Calculated properties

| compound | symmetry | theory | average volume per atom [Å³/atom] |
|---|---|---|---|
| ordered Cs0.25Rb0.75Cl | Im-3m | r2SCAN+rVV10 | 30.7 |
| CaSr2Br6 | P21/c | r2SCAN+rVV10 | 31.9 |